First-principles data

the product complex of the gas-phase protolysis Ru(dmpd)2 + HI → Ru(dmpd)I + Hdmpd, singlet; Hdmpd: 2,4-dimethyl-1,3-pentadiene, dmpd: 2,4-dimethylpentadienyl
functional: ωB97X-D3(BJ)
separation of the hydrogen and carbon atoms between which the reaction forms a bond: 1.10 angstrom
Mayer bond order of the H–C bond formed in the reaction: 0.96